Simulation summary

* 6H-CaAlSi [P63/mmc]: DFT (r2SCAN) highest lattice vibrational frequency 458 1/cm, centroid of the phonon DOS 221 1/cm, Θ_D from the first moment of the phonon DOS 424 K, largest phonon band gap 12 1/cm, phonon zero-point energy E_ZP 41.1 meV/atom, specific isochoric heat capacity c_v at T = 298 K 0.703 J g⁻¹ K⁻¹
* anti-Th3P4-type La4Sb3: r2SCAN+rVV10 highest lattice vibrational frequency 145 1/cm, centroid of the phonon DOS 97 1/cm, Θ_D from the first moment of the phonon DOS 186 K, largest phonon band gap 17 1/cm, phonon zero-point energy E_ZP 18.0 meV/atom, specific isochoric heat capacity c_v at T = 298 K 0.186 J g⁻¹ K⁻¹
* Sc2Ba3O6 [#139]: DFT (r2SCAN) highest lattice vibrational frequency 680 1/cm, highest zone-center longitudinal optical phonon frequency 680 1/cm, centroid of the phonon DOS 267 1/cm, Θ_D from the first moment of the phonon DOS 512 K, largest phonon band gap 0 1/cm, phonon zero-point energy E_ZP 49.7 meV/atom
* kesterite SnZnCu2Se4: DFT (r2SCAN) (remark: may be too low, without LO-TO splitting) highest lattice vibrational frequency 234 1/cm
* HgAg2GeTe2S2 [#5]: r2SCAN+rVV10 highest lattice vibrational frequency 382 1/cm, highest zone-center longitudinal optical phonon frequency 382 1/cm, centroid of the phonon DOS 136 1/cm, Θ_D from the first moment of the phonon DOS 260 K, largest phonon band gap 72 1/cm, phonon zero-point energy E_ZP 25.2 meV/atom
* ZrMn2S4 [#91]: DFT (r2SCAN) highest lattice vibrational frequency 378 1/cm, highest zone-center longitudinal optical phonon frequency 377 1/cm, centroid of the phonon DOS 197 1/cm, Θ_D from the first moment of the phonon DOS 377 K, largest phonon band gap 0 1/cm, phonon zero-point energy E_ZP 36.6 meV/atom
* tetragonal CsN3: DFT (r2SCAN) highest lattice vibrational frequency 2143 1/cm, highest zone-center longitudinal optical phonon frequency 2143 1/cm, centroid of the phonon DOS 460 1/cm, Θ_D from the first moment of the phonon DOS 882 K, largest phonon band gap 731 1/cm, phonon zero-point energy E_ZP 85.5 meV/atom
* Mn3W3C [#227]: DFT (r2SCAN) highest lattice vibrational frequency 708 1/cm, centroid of the phonon DOS 250 1/cm, Θ_D from the first moment of the phonon DOS 479 K, largest phonon band gap 298 1/cm, phonon zero-point energy E_ZP 46.5 meV/atom, specific isochoric heat capacity c_v at T = 298 K 0.207 J g⁻¹ K⁻¹